Computed values

According to r2SCAN on HSE06 geometries, Al on Hf's site next to F on O's site in HfO2 [Pca21] (charge -1, spin 1/2, on the O site with 3 Hf at a mean 2.10 Å, about C1 symmetry, nucleus: Hf with 6 O at 2.05 to 2.38 Å and 1 F at 2.47 Å, with the most spin) (remark: hardly checked against measurements for such a metal; this charge is never the stable one; the electron may be partly the host's own; the orbital term is left out, and may be large; the isotropic part lacks core polarization) has an isotropic hyperfine coupling constant of ¹⁷⁷Hf of 11.6 MHz and a ¹⁷⁷Hf anisotropic hyperfine parameter b (A∥ = a + 2b) of 5.09 MHz.
According to r2SCAN on HSE06 geometries, the complex formed by an O vacancy and Sr at the Hf position in ZrHfO4 [Pc] (polar orthorhombic phase, Hf and Zr in alternate (001) planes, charge +1, spin 1/2, on the O site with 2 Hf and 1 Zr at a mean 2.11 Å, about C1 symmetry, nucleus: Hf with 8 O at 2.05 to 2.83 Å, 2.83 Å from the atom with the most spin) (remark: this charge is never the stable one; the isotropic part lacks core polarization) has an isotropic hyperfine coupling constant of ¹⁷⁷Hf of -8.54 MHz and a ¹⁷⁷Hf anisotropic hyperfine parameter b (A∥ = a + 2b) of -0.40 MHz.